Computed values

SnO2 (P42/mnm) with a substitutional iodine concentration of 1.7×10²¹ cm⁻³ (3.12% of the oxygen positions), periodic neutral doping, host r2SCAN lattice, single mirror plane at the site, without spin-orbit coupling by TASK on r2SCAN geometries (remark: the same calculation in HSE06 missed its lab check; the host is distorted throughout the cell; another form is close in energy, and other methods may prefer it) => optical (conductivity) effective mass of electrons 0.497 mₑ, bare plasma energy 2.19 eV